First-principles data

amorphous Si79Al13Sr8 oxynitride with 60% N; r²SCAN (remark: a learned potential made the glass); zero-frequency dielectric constant: 7.75